DFT results

* amorphous In-Ga-Zn oxide (In:Ga:Zn = 2:2:1), O atom (bonded to 1 In, 1 Ga and 1 Zn; 2.72 Å from the defect) at interstitial H (charge -1; as a hydroxyl; nearest metals Ga at 2.3 Å, In at 2.4 Å, In at 2.4 Å, Zn at 2.5 Å and Ga at 2.5 Å): LAK on r²SCAN geometries (remark: such values missed their lab check; a learned potential made the glass; it may ionize in a larger cell; metals trap two of the electrons, and in HSE06 such forms are almost never as stable as charge +1; the sign means little, as η is near 1) ¹⁷O quadrupole coupling C_Q (eQV_zz/h) 2.93 MHz
* amorphous In-Ga-Zn-O (In:Ga:Zn = 3:1:2), In atom (bonded to 6 O; 3.42 Å from the defect) at an O vacancy holding one H (charge +1; as H on metal; the missing O was bonded to 3 In and 1 Zn; nearest metals Zn at 1.8 Å, In at 2.1 Å, In at 2.5 Å, In at 2.6 Å and Zn at 3.6 Å): r2SCAN (remark: such values missed their lab check, which had only other elements; a learned potential made the glass) C_Q(¹¹⁵In) 123 MHz, η (EFG) 0.51